Calculated properties

α-PbO2-type MgH2 | DFT (PBE) | ΔE relative to the rutile structure 0.540 meV/atom